Simulation summary

PBEsol gives the Cu_Cr defect in V₃Cr₂ (I4/mmm) (1 in 10) a DOS near EF (about ±0.4 eV) of 0.971 states/eV per atom.
MS-PBEl gives the (010) surface of Ti3Mo2Pt (Cmmm) (6.6 Å film) (remark: doubtful: it includes the strain energy of another functional's geometry) a surface energy of 2.26 J m-2.
PBEsol predicts that MgNbCo2 (Fm-3m) (remark: without LO-TO splitting) has a highest-frequency Γ mode without LO–TO splitting of 346 cm⁻¹.
r2SCAN predicts that Mn2Fe4PdPtCo4 (C2/m) has a volume of 12.7 Å³ per atom.
MACE-MPA-0 (machine-learned potential) predicts that K₂TaNbO₆ (I4mm) has a heat of formation of -2.71 eV atom⁻¹.
HISS+SOC predicts that the (101̄1) surface of RaAs₂O₆ (P3̄1m) (10.4 Å film) (remark: doubtful: it includes the strain energy of another functional's geometry) has a surface energy of 0.55 J m-2.
HSE06 predicts that a neutral S vacancy in LaYSeS (R3m) (28-atom cell) has a DOS near EF (about ±0.4 eV) of 0.420 states/eV per atom.
PET-OMAD-S+D3(BJ) (machine-learned potential) predicts that CsK₄H₅ (C2/m) has a volume of 22.1 Å³ per atom.